First-principles data

| Crystal | Space group | Theory | E_form [eV atom⁻¹] |
|---|---|---|---|
| triclinic Pd₈PtAu₃ | P-1 | r2SCAN | -0.05 |